Calculated properties

| Formula | Space group | Functional | Remark | Result |
|---|---|---|---|---|
| TiSe3 | P21/m | r2SCAN+rVV10 | - | volume 22 Å³/atom |
| Zr3Mo7S18 | No. 8 | DFT-r2SCAN | - | density 4.73 g/cm³; energy above competing phases 52 meV/atom; cohesive energy 5.07 eV/atom |
| LiZnAlF6 | P2 | DFT-r2SCAN | - | calculated band gap 6.2 eV |
| Y3Ni2Si3 | No. 63 | DFT-r2SCAN | - | formation energy -0.9 eV/atom |
| Ba2Pb2Ti3O10 | C2 | DFT-HSE06 | - | calculated least direct gap 3.63 eV |
| BaPtAu | No. 194 | r2SCAN+rVV10 | - | magnetic moment 0.0 μB/atom |
| Hf dissolved in Rh at 770°C under −1.4 GPa | - | VASP (PBE) | positive pressure is hydrostatic tension | exchange barrier 0.964 eV; attempt frequency 2.43 THz; activation energy of the solute's diffusion 3.10 eV; log10 of the solute's D in cm²/s -16.87 |
| KSrPSe4 | No. 11 | r2SCAN+rVV10 | - | volume 29 Å³/atom |